Relaxed structures from a DFT study of Mg on Al's site at the Sb core of the 30° Shockley partial in AlSb (F-43m)

They can include metastable forms and reference structures, such as a clean host or a free molecule. Learned potentials proposed many of the starting structures, and made any amorphous part.

The defect in the dipole's cell (Al287MgSb288), relaxed in r2SCAN:
576
Lattice="23.3494 -21.4254 1.0394 22.1577 21.4254 -0.9375 0 0 17.4789" pbc="T T T"
Sb 13.609 10.251 -0.407
Al 16.151 11.13 -0.268
Al 31.293 11.139 -0.324
Sb 18.721 6.674 -0.221
Sb 26.307 6.668 -0.18
Al 21.249 7.556 -0.181
Al 28.823 7.554 -0.236
Sb 21.225 10.233 -0.195
Sb 28.789 10.225 -0.239
Al 23.749 11.119 -0.187
Sb 16.182 13.814 -0.237
Al 18.72 14.697 -0.159
Al 26.27 14.686 -0.175
Al 26.381 3.996 -0.12
Sb 23.752 13.796 -0.146
Sb 18.791 17.376 -0.063
Sb 26.296 17.361 -0.087
Al 23.999 0.432 0.036
Al 21.329 18.282 -0.036
Al 16.54 0.424 0.063
Sb 14.123 -0.556 0.178
Al 14.165 -3.188 0.34
Al 29.271 -3.116 0.251
Sb 34.464 -3.908 0.414
Al 11.685 -6.862 0.514
Al 34.444 -6.612 0.52
Sb 11.718 -4.239 0.532
Sb 9.135 -7.634 0.65
Al 6.642 -3.151 0.782
Al 37.023 -3.067 0.909
Sb 6.653 -0.461 0.978
Al 4.221 0.49 1.07
Sb 44.898 -0.462 1.171
Al 42.4 0.447 1.237
Sb 4.604 3.145 1.322
Sb 37.195 -0.407 1.375
Al 7.18 4.009 1.386
Sb 7.237 6.692 1.493
Al 37.579 4.08 1.618
Sb 37.622 6.741 1.662
Al 9.788 7.558 1.693
Sb 12.428 3.047 1.784
Sb 35.073 3.256 1.813
Al 32.586 7.618 1.809
Sb 32.568 10.277 1.837
Al 12.343 11.173 1.754
Al 14.951 3.986 1.926
Sb 14.902 6.671 1.853
Sb 30.093 6.678 1.941
Al 17.437 7.559 1.949
Sb 17.425 10.241 1.929
Al 30.158 4.003 2.005
Sb 22.522 6.67 2.012
Al 25.042 7.554 2.005
Sb 25.01 10.228 1.995
Al 19.957 11.124 1.988
Al 27.528 11.112 1.954
Sb 19.975 13.804 2.029
Sb 27.519 13.782 1.991
Al 22.502 14.695 2.049
Sb 10.416 -0.685 2.064
Sb 32.743 -0.452 2.118
Sb 20.067 3.111 2.054
Sb 27.652 3.108 2.068
Al 22.588 3.995 2.074
Sb 22.556 17.373 2.145
Al 25.08 18.281 2.123
Sb 25.305 -0.458 2.215
Al 12.826 0.412 2.246
Al 20.248 0.442 2.246
Al 27.814 0.436 2.178
Sb 17.751 -0.452 2.293
Sb 20.401 -18.298 2.397
Al 22.921 -17.39 2.357
Sb 22.995 -14.714 2.443
Al 22.993 -6.688 2.448
Sb 22.931 -4.015 2.373
Al 17.881 -3.125 2.41
Al 25.452 -3.129 2.378
Al 17.975 -13.806 2.508
Al 25.524 -13.823 2.45
Sb 17.98 -11.137 2.536
Sb 25.55 -11.146 2.482
Al 28.082 -10.26 2.527
Al 20.497 -10.249 2.486
Sb 20.474 -7.576 2.466
Sb 28.074 -7.581 2.497
Sb 15.394 -4.068 2.526
Sb 30.565 -4.009 2.477
Al 33.091 -3.076 2.531
Al 15.432 -6.729 2.567
Al 30.606 -6.686 2.578
Al 10.404 -3.296 2.648
Al 35.055 0.718 2.626
Sb 33.163 -11.171 2.685
Al 12.937 -10.291 2.683
Sb 12.924 -7.633 2.721
Sb 35.715 -7.554 2.737
Al 7.873 -6.759 2.849
Sb 7.884 -4.098 2.916
Al 38.263 -6.702 2.977
Al 8.146 0.449 3.031
Sb 38.324 -4.021 3.071
Al 40.885 -3.145 3.168
Sb 3.058 -0.462 3.259
Al 0.573 0.46 3.314
Sb 41.151 -0.474 3.404
Al 38.653 0.4 3.513
Sb 8.494 3.081 3.56
Sb 38.802 3.1 3.755
Al 11.082 3.898 3.908
Sb 11.071 6.609 3.9
Al 36.368 7.609 3.868
Al 33.87 4.178 4.008
Sb 33.83 6.816 4.001
Al 13.605 7.546 4.015
Sb 13.609 10.245 3.963
Al 31.31 11.139 4.042
Al 28.831 7.567 4.13
Sb 28.797 10.239 4.129
Al 16.147 11.132 4.102
Sb 16.171 13.818 4.136
Sb 16.247 3.105 4.159
Sb 31.426 3.106 4.178
Al 18.782 3.993 4.223
Al 26.384 3.998 4.246
Sb 18.718 6.671 4.15
Sb 26.317 6.672 4.187
Al 21.247 7.556 4.189
Sb 21.227 10.234 4.174
Al 23.753 11.123 4.183
Sb 23.765 13.802 4.222
Al 18.71 14.696 4.216
Al 26.287 14.696 4.192
Al 31.523 0.411 4.328
Sb 23.872 3.108 4.268
Sb 18.77 17.375 4.32
Sb 26.341 17.376 4.276
Al 21.305 18.279 4.341
Sb 21.55 -0.456 4.416
Sb 29.023 -0.459 4.408
Al 16.408 0.438 4.436
Al 24.049 0.438 4.395
Sb 24.161 -18.288 4.54
Al 19.145 -17.4 4.597
Al 26.7 -17.383 4.552
Sb 26.78 -14.707 4.641
Al 21.734 -13.823 4.635
Sb 24.262 -7.58 4.641
Sb 19.159 -4.023 4.587
Sb 26.733 -4.022 4.585
Al 21.667 -3.128 4.552
Al 29.257 -3.12 4.627
Sb 13.879 -0.478 4.562
Sb 19.217 -14.722 4.677
Al 29.322 -13.823 4.706
Sb 21.754 -11.146 4.667
Sb 29.36 -11.139 4.726
Al 16.727 -10.267 4.739
Al 24.278 -10.256 4.662
Sb 16.709 -7.603 4.733
Al 19.215 -6.695 4.656
Al 26.79 -6.696 4.668
Al 14.105 -3.146 4.681
Sb 14.217 -11.163 4.836
Al 31.899 -10.246 4.844
Sb 31.915 -7.552 4.787
Sb 34.483 -3.905 4.779
Al 11.633 -6.702 4.891
Al 34.45 -6.612 4.886
Sb 11.597 -4.011 4.915
Sb 9.132 -7.62 5.019
Al 6.71 -3.158 5.146
Al 35.114 0.717 5.238
Al 37.064 -3.1 5.259
Sb 6.959 -0.474 5.268
Al 4.437 0.456 5.39
Sb 44.812 -0.463 5.574
Al 42.316 0.45 5.649
Sb 37.43 -0.475 5.723
Sb 4.637 3.13 5.679
Al 7.198 4.003 5.741
Sb 7.248 6.687 5.849
Al 37.604 4.082 5.958
Sb 37.631 6.741 6.033
Al 9.798 7.545 6.05
Sb 35.115 3.232 6.138
Al 12.342 11.173 6.122
Sb 12.394 3.045 6.195
Sb 14.894 6.66 6.23
Al 32.581 7.63 6.213
Sb 32.567 10.286 6.221
Al 14.942 3.972 6.314
Al 30.148 4.01 6.343
Sb 30.088 6.685 6.31
Al 17.433 7.553 6.321
Sb 17.424 10.235 6.296
Al 27.53 11.111 6.325
Sb 20.08 3.113 6.425
Sb 27.645 3.109 6.438
Al 22.6 3.997 6.444
Sb 22.526 6.671 6.379
Al 25.047 7.555 6.371
Sb 25.011 10.229 6.363
Al 19.958 11.121 6.356
Sb 19.98 13.801 6.394
Sb 27.518 13.781 6.366
Al 22.508 14.696 6.413
Sb 32.96 -0.392 6.473
Sb 22.569 17.374 6.502
Al 25.094 18.286 6.477
Sb 17.769 -0.459 6.583
Sb 25.282 -0.462 6.607
Al 20.266 0.444 6.57
Al 27.778 0.437 6.58
Al 22.906 -17.387 6.733
Sb 20.382 -18.297 6.773
Sb 22.987 -14.712 6.816
Al 25.515 -13.813 6.824
Sb 20.476 -7.579 6.845
Al 22.995 -6.692 6.823
Sb 15.386 -4.046 6.847
Sb 22.932 -4.019 6.751
Sb 30.589 -3.983 6.841
Al 17.885 -3.13 6.758
Al 25.451 -3.132 6.753
Al 12.669 0.424 6.789
Al 17.983 -13.81 6.878
Sb 17.986 -11.143 6.915
Sb 25.549 -11.136 6.852
Al 20.5 -10.251 6.86
Al 28.083 -10.249 6.899
Sb 28.083 -7.569 6.867
Al 15.433 -6.717 6.911
Al 30.616 -6.665 6.943
Al 33.122 -3.041 6.888
Sb 33.166 -11.18 7.048
Al 12.939 -10.293 7.021
Sb 12.93 -7.635 7.02
Sb 35.71 -7.553 7.108
Al 7.872 -6.765 7.228
Al 10.381 -3.279 7.212
Sb 7.867 -4.105 7.323
Al 38.256 -6.699 7.358
Sb 38.304 -4.016 7.469
Sb 3.123 -0.453 7.546
Al 40.863 -3.135 7.552
Al 0.626 0.46 7.626
Al 8.005 0.485 7.573
Sb 10.375 -0.66 7.816
Sb 41.053 -0.458 7.829
Al 38.547 0.474 7.973
Sb 8.464 3.117 7.952
Sb 38.784 3.148 8.141
Al 36.364 7.618 8.236
Al 11.065 3.925 8.312
Sb 11.063 6.628 8.274
Sb 13.61 10.251 8.331
Al 33.868 4.058 8.352
Sb 33.854 6.728 8.36
Al 13.603 7.554 8.389
Al 31.296 11.143 8.415
Sb 16.275 3.112 8.531
Sb 31.391 3.135 8.536
Sb 18.728 6.683 8.52
Al 28.825 7.557 8.503
Sb 21.229 10.238 8.545
Sb 28.792 10.229 8.5
Al 16.152 11.129 8.471
Sb 16.182 13.813 8.501
Al 31.608 0.473 8.617
Sb 23.871 3.107 8.643
Al 18.798 4.008 8.591
Al 26.384 3.998 8.619
Sb 26.31 6.671 8.559
Al 21.256 7.562 8.558
Al 23.754 11.124 8.553
Sb 23.757 13.8 8.593
Al 18.721 14.697 8.58
Al 26.276 14.691 8.564
Sb 26.304 17.367 8.65
Sb 29.101 -0.448 8.746
Sb 18.791 17.375 8.676
Al 21.33 18.282 8.704
Sb 14.126 -0.49 8.841
Sb 21.506 -0.454 8.786
Al 24.011 0.435 8.773
Al 16.581 0.453 8.774
Sb 24.174 -18.289 8.898
Al 26.712 -17.386 8.907
Al 21.652 -3.125 8.92
Al 19.144 -17.395 8.978
Sb 26.785 -14.709 9
Al 21.734 -13.82 9.01
Sb 21.759 -11.144 9.041
Al 24.282 -10.253 9.036
Sb 24.27 -7.577 9.013
Al 19.202 -6.691 9.026
Al 26.797 -6.689 9.038
Sb 19.14 -4.018 8.956
Sb 26.745 -4.013 8.955
Al 14.152 -3.17 9.044
Al 29.272 -3.115 8.992
Sb 19.216 -14.718 9.054
Al 29.328 -13.831 9.067
Sb 29.36 -11.145 9.091
Al 16.713 -10.262 9.104
Sb 16.69 -7.593 9.094
Sb 14.194 -11.139 9.209
Al 31.897 -10.244 9.202
Sb 31.91 -7.55 9.152
Sb 34.463 -3.907 9.153
Al 11.691 -6.861 9.253
Al 34.443 -6.611 9.257
Sb 11.717 -4.232 9.269
Sb 9.14 -7.628 9.389
Al 6.652 -3.146 9.524
Al 37.023 -3.067 9.648
Sb 6.708 -0.454 9.695
Al 4.258 0.487 9.796
Sb 44.898 -0.462 9.913
Al 42.399 0.447 9.979
Sb 37.193 -0.407 10.115
Sb 4.609 3.146 10.058
Al 7.181 4.015 10.134
Sb 7.238 6.698 10.227
Al 37.578 4.08 10.359
Sb 37.622 6.741 10.403
Al 9.784 7.579 10.413
Sb 12.438 3.074 10.546
Al 32.587 7.622 10.549
Al 12.344 11.179 10.49
Sb 35.073 3.256 10.553
Sb 14.909 6.683 10.596
Sb 32.57 10.281 10.577
Sb 10.46 -0.659 10.743
Al 14.965 4.001 10.681
Al 30.159 4.005 10.745
Sb 30.094 6.68 10.68
Al 17.444 7.567 10.692
Al 25.046 7.558 10.744
Sb 17.429 10.247 10.669
Sb 25.014 10.232 10.734
Al 19.961 11.129 10.727
Al 27.533 11.118 10.694
Sb 27.525 13.79 10.731
Sb 20.076 3.116 10.801
Sb 27.653 3.109 10.809
Al 22.596 4 10.816
Sb 22.526 6.674 10.751
Sb 19.978 13.808 10.768
Al 22.506 14.698 10.788
Sb 32.742 -0.452 10.859
Al 27.814 0.437 10.92
Sb 22.562 17.376 10.883
Al 25.087 18.283 10.862
Sb 17.763 -0.45 11.007
Sb 25.304 -0.457 10.958
Al 12.866 0.441 10.971
Al 20.257 0.446 10.967
Sb 20.401 -18.299 11.138
Al 22.921 -17.39 11.098
Sb 22.932 -4.014 11.115
Al 17.881 -3.124 11.14
Al 25.453 -3.128 11.119
Sb 22.995 -14.714 11.184
Al 25.524 -13.823 11.192
Sb 25.55 -11.145 11.223
Al 20.497 -10.248 11.227
Sb 20.475 -7.575 11.209
Sb 28.075 -7.581 11.238
Al 22.994 -6.687 11.189
Sb 15.387 -4.049 11.237
Sb 30.565 -4.008 11.218
Al 17.975 -13.806 11.25
Sb 17.981 -11.137 11.279
Al 28.083 -10.259 11.268
Al 15.429 -6.715 11.288
Al 30.606 -6.685 11.317
Al 33.091 -3.076 11.271
Sb 33.161 -11.155 11.411
Al 12.936 -10.28 11.425
Al 10.414 -3.269 11.387
Al 35.054 0.718 11.366
Sb 12.922 -7.617 11.467
Sb 35.716 -7.549 11.474
Al 7.88 -6.749 11.589
Al 38.265 -6.699 11.715
Sb 7.896 -4.087 11.656
Sb 38.325 -4.019 11.809
Al 8.185 0.466 11.761
Al 40.886 -3.144 11.907
Sb 3.083 -0.459 11.987
Al 0.591 0.459 12.046
Sb 41.15 -0.474 12.143
Al 38.652 0.4 12.252
Sb 8.509 3.101 12.297
Sb 38.803 3.101 12.495
Al 11.084 3.979 12.65
Sb 11.064 6.669 12.616
Al 36.367 7.613 12.607
Al 33.869 4.18 12.748
Sb 33.83 6.818 12.741
Sb 13.613 10.261 12.7
Al 13.609 7.566 12.756
Al 16.152 11.141 12.842
Al 31.312 11.147 12.782
Sb 16.251 3.111 12.907
Sb 31.426 3.107 12.917
Sb 18.723 6.678 12.892
Sb 26.318 6.673 12.927
Al 21.251 7.56 12.929
Al 28.832 7.571 12.869
Sb 21.23 10.238 12.914
Sb 28.799 10.243 12.868
Al 23.755 11.126 12.922
Sb 16.174 13.826 12.875
Al 26.29 14.699 12.932
Sb 23.872 3.109 13.011
Al 18.779 3.999 12.965
Al 26.384 3.999 12.987
Sb 23.767 13.805 12.961
Al 18.714 14.701 12.955
Sb 26.345 17.379 13.016
Sb 29.022 -0.459 13.15
Al 16.421 0.436 13.144
Al 24.038 0.437 13.134
Al 31.522 0.411 13.069
Sb 18.773 17.379 13.058
Al 21.31 18.281 13.079
Sb 13.935 -0.465 13.232
Sb 21.535 -0.452 13.155
Sb 24.166 -18.289 13.278
Al 19.146 -17.399 13.337
Al 26.705 -17.385 13.292
Sb 19.15 -4.017 13.326
Sb 26.732 -4.021 13.327
Al 21.659 -3.124 13.29
Sb 19.217 -14.721 13.418
Sb 26.785 -14.708 13.38
Al 21.735 -13.822 13.376
Al 29.327 -13.824 13.447
Sb 21.754 -11.145 13.409
Al 24.279 -10.255 13.403
Sb 24.261 -7.579 13.383
Al 19.21 -6.688 13.394
Al 26.79 -6.696 13.409
Al 14.114 -3.11 13.395
Al 29.257 -3.121 13.368
Sb 29.362 -11.139 13.465
Al 16.723 -10.254 13.475
Sb 16.7 -7.588 13.464
Sb 31.917 -7.551 13.526
Sb 34.483 -3.905 13.518
Sb 14.216 -11.157 13.575
Al 31.901 -10.246 13.581
Al 11.63 -6.662 13.634
Al 34.451 -6.611 13.626
Sb 11.596 -3.963 13.672
Sb 9.137 -7.611 13.759
Al 6.716 -3.152 13.888
Al 37.065 -3.1 13.998
Sb 6.984 -0.471 14.001
Al 35.113 0.718 13.98
Al 4.457 0.454 14.124
Sb 44.82 -0.461 14.306
Al 42.322 0.45 14.384
Sb 4.641 3.129 14.417
Sb 37.429 -0.474 14.463
Al 7.203 3.998 14.487
Sb 7.253 6.684 14.588
Al 37.605 4.083 14.696
Sb 37.631 6.743 14.771
Al 9.8 7.556 14.792
Sb 12.362 3.138 14.866
Sb 35.116 3.234 14.877
Al 12.343 11.177 14.863
Al 14.9 3.996 15.037
Sb 14.906 6.682 14.967
Sb 30.088 6.685 15.049
Al 32.58 7.632 14.951
Sb 17.429 10.248 15.035
Sb 32.567 10.289 14.959
Al 30.148 4.01 15.082
Sb 22.523 6.669 15.12
Al 17.438 7.567 15.06
Al 25.044 7.552 15.111
Sb 25.008 10.225 15.103
Al 19.962 11.127 15.096
Al 27.526 11.106 15.064
Sb 19.983 13.806 15.133
Sb 27.511 13.774 15.107
Sb 32.96 -0.392 15.213
Sb 20.073 3.111 15.166
Sb 27.644 3.109 15.178
Al 22.593 3.995 15.185
Al 22.51 14.698 15.153
Sb 22.57 17.376 15.241
Al 25.095 18.288 15.216
Sb 17.746 -0.452 15.331
Sb 25.273 -0.462 15.348
Al 20.244 0.44 15.314
Al 27.771 0.436 15.32
Sb 20.385 -18.297 15.512
Al 22.909 -17.388 15.471
Sb 22.925 -4.016 15.49
Al 17.87 -3.122 15.497
Al 25.445 -3.131 15.492
Mg 12.649 0.453 15.523
Sb 22.99 -14.712 15.554
Al 17.981 -13.803 15.616
Al 25.519 -13.814 15.563
Sb 25.551 -11.137 15.591
Al 28.086 -10.251 15.639
Al 20.498 -10.246 15.599
Sb 20.47 -7.574 15.583
Sb 28.084 -7.57 15.607
Al 15.428 -6.699 15.646
Al 22.99 -6.689 15.562
Sb 15.371 -4.032 15.581
Sb 30.59 -3.986 15.582
Al 33.122 -3.042 15.628
Sb 17.982 -11.134 15.652
Al 30.619 -6.669 15.685
Sb 33.166 -11.172 15.789
Al 12.936 -10.283 15.757
Sb 12.925 -7.624 15.755
Sb 35.711 -7.55 15.848
Al 7.863 -6.772 15.967
Al 10.353 -3.245 15.988
Al 38.257 -6.697 16.098
Sb 7.857 -4.119 16.064
Sb 38.306 -4.014 16.208
Al 40.864 -3.134 16.291
Sb 3.125 -0.452 16.278
Al 0.628 0.459 16.36
Al 7.976 0.454 16.351
Sb 41.056 -0.457 16.565
Sb 10.319 -0.661 16.662
Al 38.55 0.474 16.711
Sb 8.456 3.098 16.693
Sb 38.785 3.148 16.879
Al 11.06 3.934 17.006
Sb 11.055 6.637 17.024
Al 36.364 7.618 16.972
Al 33.868 4.058 17.091
Sb 33.854 6.729 17.098
Al 13.598 7.554 17.124
Sb 16.246 3.092 17.252
Sb 31.391 3.135 17.275
Al 18.769 3.995 17.325
Al 31.607 0.472 17.356
Sb 23.867 3.105 17.382
Sb 21.49 -0.453 17.533
Sb 29.1 -0.449 17.483
Sb 24.175 -18.289 17.637
Al 26.714 -17.388 17.645
Al 19.145 -17.393 17.715
Sb 26.788 -14.711 17.739
Al 21.735 -13.82 17.748
Sb 19.131 -4.013 17.695
Sb 26.743 -4.014 17.692
Al 21.643 -3.124 17.661
Sb 19.216 -14.716 17.79
Al 29.333 -13.835 17.807
Sb 21.758 -11.144 17.778
Sb 29.362 -11.148 17.832
Al 16.71 -10.254 17.843
Al 24.282 -10.253 17.774
Sb 16.682 -7.583 17.834
Sb 24.268 -7.577 17.751
Al 19.196 -6.686 17.766
Al 26.796 -6.69 17.776
Sb 14.193 -11.138 17.942
Sb 31.912 -7.556 17.896
Al 31.9 -10.251 17.95
